Simulation summary

Zn2SiTe4 (space group I-42m)
functional: Boltzmann equation in r2SCAN
share of the lattice thermal conductivity that is tunnelling between modes at 300 K by the Boltzmann equation in r2SCAN: 1.09 %
ratio of the best direction's lattice thermal conductivity to the worst's at 300 K by the Boltzmann equation in r2SCAN: 1.48
lattice thermal conductivity in its worst direction at 300 K by the Boltzmann equation in r2SCAN: 4.67 W/(m K)
mean width of the phonons, as a share of their frequency, at 300 K by the Boltzmann equation in r2SCAN: 0.97 %
mean lattice thermal conductivity in r2SCAN at 300 K: 5.42 W/(m K)

TiTcSn4 (space group I4/mcm), (110) surface
functional: DFT (r2SCAN)
surface energy: 1.08 J/m²

La2Ti2O7 (space group Cmc21)
functional: hybrid DFT (HSE06)
computed band gap: 4.54 eV
expt.: La2Ti2O7 (P21): optical gap = 4.0 eV

GaNdC (space group #12)
functional: isotropic Eliashberg theory in r2SCAN
superconducting temperature by isotropic Eliashberg theory: 0.0 K

AlZnSbTe (space group #160)
functional: HSE06 with spin-orbit coupling where it matters, averaged at 300 K, over all directions
mean hole mass in HSE06: 0.38 mₑ

ordered ZnSe0.75S0.25 (space group #160)
functional: DFT (r2SCAN)
lattice thermal conductivity along a at 300 K by the Boltzmann equation in r2SCAN: 15.89 W/(m K)
lattice thermal conductivity along b at 300 K by the Boltzmann equation in r2SCAN: 15.89 W/(m K)
lattice thermal conductivity along c at 300 K by the Boltzmann equation in r2SCAN: 14.27 W/(m K)
free path beyond which half of the heat is carried at 300 K by the Boltzmann equation in r2SCAN: 212.0 nm
mean lattice thermal conductivity with one isotope of each element at 300 K by the Boltzmann equation in r2SCAN: 16.02 W/(m K)
share of the heat-carrying phonons' scattering that is by four-phonon collisions at 300 K by the Boltzmann equation in r2SCAN: 15.0 %

AgZn2InTe4 (space group I-42m)
functional: r2SCAN+rVV10
density: 5.83 g/cm³
energy above competing phases: 10 meV/atom
cohesive energy: 2.80 eV/atom

BiNdO3 (space group #161)
functional: hybrid DFT (HSE06)
density: 7.55 g/cm³
energy above competing phases: 93 meV/atom

Ga10Hf11 (space group #139)
functional: DFT (r2SCAN)
net moment: 0.00 μB per atom

Cr3Si-type PtTi3
functional: r2SCAN+rVV10
energy of formation: -0.69 eV per atom

FeY2C2 (space group #62)
functional: DFT (r2SCAN)
density: 5.53 g/cm³
energy above competing phases: 81 meV/atom
cohesive energy: 5.92 eV/atom
states at Fermi level: 0.30 per eV per atom

Nb6Li3O11 (space group #164)
functional: Meep, on r2SCAN
wire-grid extinction ratio at 365 nm: 10.0 dB
wire-grid transmittance at 365 nm: 75 %

Au2YSi2 (space group #139)
functional: DFT (r2SCAN)
shear modulus: 49 GPa
Young's modulus: 130 GPa

Mo2NbC2 (space group #166)
functional: DFT (r2SCAN)
computed band gap: 0.00 eV

PrNiZn4 (space group P-6m2)
functional: r2SCAN with the coupling to phonons
Sommerfeld coefficient γ in r2SCAN, with any correction for spin-orbit coupling: 10.92 mJ/(mol K²)

CoSb2O6 (cobalt antimonate) (space group #162)
functional: DFT (r2SCAN)
net moment: 0.00 μB per atom

chalcopyrite cadmium silicon arsenide
functional: r2SCAN with the gap of HSE06, with independent particles
film's extinction coefficient k at 365 nm: 1.80
film's refractive index n at 365 nm: 3.62

ZnZr3O (space group #63)
functional: phonons alone in r2SCAN, at 300 K
mean free path of electrons at 300 K in r2SCAN: 3.0 nm

Ti2HfC (space group #65)
functional: DFT (r2SCAN)
shear modulus: 77 GPa
Young's modulus: 194 GPa

Mn3NiMgO8 (space group #166)
functional: Boltzmann equation in the hybrid HSE06
remark: without scattering by spins
ratio of the lattice thermal conductivity in HSE06 at 300 K in the best direction to that in the worst: 2.31
lattice thermal conductivity in HSE06 at 300 K in the worst direction: 9.01 W/(m K)
mean lattice thermal conductivity at 300 K by the Boltzmann equation in HSE06: 16.86 W/(m K)

Mn8Ge (space group I4/mmm)
functional: DFT-PBEsol
shear modulus: 103 GPa
Young's modulus: 261 GPa

ZrSe2 (zirconium diselenide) (space group #164), temperature: 300
functional: Boltzmann equation in PET-MAD, on a structure that the potential relaxed and DFT didn't
mean lattice thermal conductivity at 300 K by the Boltzmann equation in a learned potential: 7.44 W/(m K)
mean lattice thermal conductivity with one isotope of each element at 300 K by the Boltzmann equation in a learned potential: 7.54 W/(m K)
mean width of the phonons, as a share of their frequency, at 300 K by the Boltzmann equation in a learned potential: 2.20 %
share of the lattice thermal conductivity that is tunnelling between modes at 300 K by the Boltzmann equation in a learned potential: 1.00 %
share of the heat-carrying phonons' scattering that is by four-phonon collisions at 300 K by the Boltzmann equation in a learned potential: 8.0 %
free path beyond which half of the heat is carried at 300 K by the Boltzmann equation in a learned potential: 59.9 nm

YSe2 (yttrium diselenide) (space group #12)
functional: DFT (r2SCAN)
energy of formation: -1.77 eV per atom

Ta4Ir5 (space group Immm)
functional: DFT (r2SCAN)
computed band gap: 0.00 eV